* alpha-TiNI in No. 59, ultrathin sheet, 1 layer: PBE+rVV10L (remark: doubtful: the k-mesh, or the interpolation on it, may be too coarse) WF 5.3 eV
* PtNiZn$_{2}$, slab cut parallel to the (110) plane, about 9 Å thick ({101} on the underlying tetragonal axes), with Co for the outermost Ni: RPBE (remark: doubtful) WF 4.0 eV
* TaVS$_{5}$ in No. 25, ultrathin sheet, 2 layers: r²SCAN+D3(BJ) (remark: doubtful) WF 5.9 eV
* AlBAs$_{2}$(11$\bar{2}$0) surface in No. 160, 5.6 Å film: DFT-PBE WF 5.0 eV
* VO2, (100) film, about 9 Å thick, with Se for the outermost O: DFT-r2SCAN WF 5.5 eV
* RuCoGeSi(100) surface in No. 4, 13.9 Å film: DFT-PBE WF 4.4 eV
* rock-salt LaTe in Fm-3m, (110) surface, 6.8 Å film: DFT (LDA) WF 3.1 eV
* B1 ScN(110) surface, 11.2 Å film: RPBE WF 3.0 eV
* zinc-blende FeN(110) surface, 10.3 Å film: RPBE (remark: doubtful) WF 4.6 eV
* TiSnS$_{2}$Se$_{2}$ in No. 8, ultrathin sheet, 2 layers: DFT-PBE (remark: doubtful) WF 5.9 eV
* In$_{2}$B(001) surface in No. 58, 7.6 Å film: PBE+D4 WF 3.9 eV
* ScGeBiTe$_{4}$, neutral germanium antisite on the tellurium site (next to 3 Bi and 3 Ge) in a sheet, 28-atom cell: DFT-r2SCAN (remark: doubtful) WF 6.1 eV